Simulation summary

Au2K5NaO2 in I4/mmm
functional: PBEsol
Voigt–Reuss–Hill shear modulus: 13.81 GPa
VRH Young's modulus: 34.49 GPa
highest zone-center phonon frequency of the computed cell: 343.1 cm^-1